RbMgBi in P4/nmm, No. 129 / GW (G0W0@r2SCAN) / calculated max. energy gap near E_F 0.863 eV / calculated HOMO-LUMO gap 0.863 eV
La2ScPt4Ga3 in P-4m2, No. 115, neutral point defect Pt_Ga (8-fold site), 30-atom cell / DFT (r2SCAN) / mean outward relaxation of the nearest neighbours around the defect 0.035 Å / maximum atomic displacement in the host lattice 0.186 Å